Computed values

Ni8Ti7TaO24 [R3] (double counting: following, kelvin: 600) was studied in r2SCAN+DMFT at 600 K (remark: with mostly assumed scattering), where its paramagnetic-state electron thermal conductivity at 600 K from dynamical mean-field theory equals 0.4 W m-1 K-1.